First-principles data

MgIrLi2 in P4/mmm was studied in PET-MAD-S 1.6 (machine-learned potential), where its energy relative to the I4/mmm structure equals 44.49 meV/atom.
Within r²SCAN, CuAl4MnSe8 in R3m is found to have a theoretical band gap of 0.0 eV.